First-principles data

Q: What does DFT (r2SCAN) give for indium mononitride (F-43m, no. 216) (at p = 5 GPa)?
A: The unit-cell parameter a is 4.944 angstrom, the crystal density is 7.080 g/cm^3, the average nearest-neighbor distance is 2.141 angstrom, the shortest In nearest-neighbour distance is 2.141 angstrom, the largest In–ligand distance in the first coordination shell is 2.141 angstrom and the change in cell volume is -3.261 %.
Measurements on InN (3C, F-43m) at ambient pressure find a = 4.98 Å (298 K). Measurements on InN (cubic, F-43m) at ambient pressure find a density of 6.97 g/cm³ (X-ray).

Q: What does DFT (PBEsol) give for Cr2Co3Cu (P4/mmm)?
A: The unit-cell parameter a is 2.466 angstrom, the lattice parameter c is 10.39 angstrom, the crystal density is 9.050 g/cm^3 and the average nearest-neighbor distance is 2.425 angstrom.

Task: estimate the DFT (r2SCAN) result for Cr4RhPt (F-43m).
Answer: unit-cell parameter a 6.656 angstrom and crystal density 11.40 g/cm^3

Task: estimate the hybrid DFT (HSE06) result for the strontium calcium titanium nitride SrCaTi2N4 (P4mm, no. 99).
Answer: unit-cell parameter a 3.823 angstrom, lattice parameter c 7.600 angstrom, crystal density 4.177 g/cm^3 and average nearest-neighbor distance 2.038 angstrom

Q: What does DFT (r2SCAN) give for ordered Ta0.5Nb0.5As (Imm2, no. 44) (-1.2% isotropic strain within the (001) plane)?
A: The unit-cell parameter a is 3.400 angstrom, the cell length b is 3.416 angstrom, the lattice parameter c is 11.90 angstrom, the crystal density is 10.18 g/cm^3, the average nearest-neighbor distance is 2.608 angstrom and the shortest As nearest-neighbour distance is 2.607 angstrom.

Q: What does DFT (r2SCAN) give for SnPtSe4 (Imma)?
A: The unit-cell parameter a is 7.503 angstrom, the cell length b is 7.698 angstrom, the lattice parameter c is 10.63 angstrom, the crystal density is 6.814 g/cm^3 and the average nearest-neighbor distance is 2.555 angstrom.

Q: What does DFT (r2SCAN) give for Zr4NiPtGe2Si2 (Cm)?
A: The unit-cell parameter a is 10.20 angstrom, the cell length b is 3.926 angstrom, the lattice parameter c is 9.618 angstrom, the crystal density is 8.032 g/cm^3, the average nearest-neighbor distance is 2.544 angstrom and the conventional-cell β is 118.2 deg.

Q: What does hybrid DFT (HSE06) give for ordered Ga0.625Al0.375P (Amm2, no. 38)?
A: The unit-cell parameter a is 3.865 angstrom, the cell length b is 15.46 angstrom, the lattice parameter c is 10.93 angstrom, the crystal density is 3.445 g/cm^3, the average nearest-neighbor distance is 2.365 angstrom and the shortest Ga nearest-neighbour distance is 2.365 angstrom.

Task: estimate the DFT (PBEsol) result for Mn4Ni5 (I4/mmm) (-1.5% biaxial strain in the (001) plane) (remark: not the ground state).
Answer: unit-cell parameter a 7.362 angstrom, lattice parameter c 3.664 angstrom, crystal density 8.585 g/cm^3, average nearest-neighbor distance 2.405 angstrom, shortest Ni nearest-neighbour distance 2.379 angstrom and largest Ni–ligand distance in the first coordination shell 2.539 angstrom

Task: estimate the DFT (r2SCAN) result for the Pd-Ag compound Pd5Ag (C2/m, no. 12).
Answer: unit-cell parameter a 4.838 angstrom, cell length b 8.334 angstrom, lattice parameter c 4.844 angstrom, crystal density 11.59 g/cm^3, average nearest-neighbor distance 2.764 angstrom and conventional-cell β 110.1 deg

Q: What does DFT (r2SCAN) give for the copper zinc oxide CuZn5O6 (P3m1, no. 156)?
A: The unit-cell parameter a is 3.222 angstrom, the lattice parameter c is 15.78 angstrom, the crystal density is 5.695 g/cm^3 and the average nearest-neighbor distance is 1.968 angstrom.

Task: estimate the DFT (PBEsol) result for PdTl2Br4Cl2 (I4/mmm, no. 139).
Answer: unit-cell parameter a 7.090 angstrom, lattice parameter c 9.784 angstrom, crystal density 6.115 g/cm^3 and average nearest-neighbor distance 2.645 angstrom